Simulation summary

r²SCAN run on cubic copper (Cu) (Fm-3m), pair of boron and carbon interstitials, 108-atom host supercell (remark: not checked against measurements; the lone B has another site of nearly the same energy; only an order of magnitude, with no vibrational entropy) finished: log10 of the equilibrium pairing constant (the pairs' concentration over the product of the lone atoms', all per host atom, in dilute solution at 100 °C) = 5.2, log10 of the equilibrium pairing constant (the pairs' concentration over the product of the lone atoms', all per host atom, in dilute solution at 400 °C) = 3.4
PBEsol on rescaled r2SCAN geometries run on cubic aluminum (Al) (Fm-3m), substitutional-interstitial Ti-O pair (Ti on the Al site), 108-atom host supercell (remark: not checked against measurements; takes r2SCAN's k-mesh correction, which is too large for this functional; the interaction reaches far, so further shells and periodic images may matter; only an order of magnitude, with no vibrational entropy) finished: log10 of the equilibrium pairing constant (the pairs' concentration over the product of the lone atoms', all per host atom, in dilute solution at 100 °C) = 2.5, log10 of the equilibrium pairing constant (the pairs' concentration over the product of the lone atoms', all per host atom, in dilute solution at 400 °C) = 1.9